First-principles data

formula & symmetry & case & theory & remark & isotropic ¹⁷O hyperfine constant A_iso [MHz] & anisotropic part b of the ¹⁷O hyperfine interaction (A∥ = a_iso + 2b) [MHz] & C_Q(¹⁷O) [MHz] & spin-up minus spin-down electron count in the atom's Voronoi cell [electrons] \\
\hline
α-alumina & R-3c & Zr atom occupying an Al lattice site complexed with a Si atom occupying an Al lattice site (ZrAl–SiAl), charge -1, spin 1/2, about C1 symmetry, nucleus: O with 4 Al at 1.88 to 1.97 Å, 3.42 Å from the atom with the most spin & PBEsol on HSE06 geometries & this charge is never the stable one & -35.8 & -1.42 & 2.15 & 0.026 \\